normal Si-Si bond close to the Si(001)/SiO2 interface in model 3, 1.6 Å into the Si from interface 1, total charge 0, reaction: Si-Si + HCl → Si-Cl + H-Si
functional: RPBE + transition-state theory with a kT/h prefactor
remark: one path at one site in one model; more than one step, with one saddle converged; not checked against measurements
decadic logarithm of the forward rate constant in 1/s, corrected for zero-point energy, at 125 °C: -3.6
decadic logarithm of the forward rate constant in 1/s, corrected for zero-point energy, at 400 °C: 3.4
log10(k_rev/s⁻¹) with zero-point energy correction at 125 °C: 4.0
log10(k_rev/s⁻¹) with zero-point energy correction at 400 °C: 7.8

Si dangling bond back-bonded to two Si and one O near the HfSiO4/Si(001) interface, 0.6 Å into the Si from interface 2, the lower (001) face of Si against HfSiO4, total charge -1, reaction: Si-H + H in a bond of the channel → bare Si + H2
functional: HISS + transition-state theory with a kT/h prefactor
remark: one path at one site in one model; the bonds that change differ from those named; the same calculation in HSE06 missed its lab check
decadic logarithm of the forward rate constant in 1/s, corrected for zero-point energy, at 125 °C: -5.1
decadic logarithm of the forward rate constant in 1/s, corrected for zero-point energy, at 400 °C: 2.5
log10(k_rev/s⁻¹) with zero-point energy correction at 125 °C: 5.8
log10(k_rev/s⁻¹) with zero-point energy correction at 400 °C: 8.9